Task: estimate the r²SCAN+rVV10 result for the reaction O-GaEt2* + H2O2 → O-GaEt(OOH)* + C2H6 (co-reactant's ligand exchange; following O-H* + GaEt3 → O-GaEt2* + C2H6; the grafted Ga is bonded to one O and one OH of the surface) on α-cristobalite SiO<sub>2</sub>(101) with a single-silanol surface concentration of 4.9 × 10¹⁴ cm⁻² (calculated in a cell of 1.63 square nanometers) (remark: charges from the smooth valence density).
Answer: q<sub>Bader</sub>(reacting Ga) at the TS 1.57 e and q<sub>Bader</sub>(reacting C) at the TS -0.50 e

Q: What does DFT-HSE06 give for Cu at an interstitial site adjacent to Zr at the Hf position in monoclinic hafnium(IV) oxide (charge +2, spin 1/2, about C1 symmetry, nucleus: Hf with 7 O at 2.04 to 2.23 Å and 1 Cu at 2.55 Å, 2.55 Å from the atom with the most spin, the lower in isotropic coupling's size of 2 such)?
A: The Voronoi atomic spin population ρ is -0.005 electrons and the d-projected spin magnetization within the atom's PAW sphere is -0.004 electrons.